| formula | space group | case | method | remark | result |
|---|---|---|---|---|---|
| Pd5PtGe3 | Amm2 | (010) surface, 11.5 Å film | GGA-PBEsol | - | density of states within about 0.2 eV of the Fermi level 0.296 states/eV per atom |
| AgPdAl$_2$ | Fm$\bar{3}$m | - | DFT-LDA | - | density of states within about 0.2 eV of the Fermi level 0.212 states/eV per atom; mean Fermi velocity 12.43 10⁵ m/s |
| (110)-oriented HfTaNbC$_3$ surface | I4mm | 9.1 Å slab | rSCAN | - | density of states within about 0.2 eV of the Fermi level 0.226 states/eV per atom |
| (110)-oriented Al$_2$Cu surface | Pmmm | 6.5 Å slab | GGA-PBEsol | - | density of states within about 0.2 eV of the Fermi level 0.416 states/eV per atom |
| (100)-oriented ordered W$_{0.5}$Mo$_{0.5}$N surface | Imm2 | 8.6 Å slab | GGA-PBE | - | density of states within about 0.2 eV of the Fermi level 0.587 states/eV per atom |
| V$_2$HfSi | Fm$\bar{3}$m | - | GGA-PBEsol | doubtful | density of states within about 0.2 eV of the Fermi level 0.947 states/eV per atom; mean Fermi velocity 1.909 10⁵ m/s |
| GeSiCSn | P3m1 | - | GGA-PBEsol | - | density of states within about 0.2 eV of the Fermi level 0.067 states/eV per atom |
| (010)-oriented Ta$_3$CN$_2$ surface | Imm2 | 9.0 Å slab | r²SCAN | - | density of states within about 0.2 eV of the Fermi level 0.464 states/eV per atom |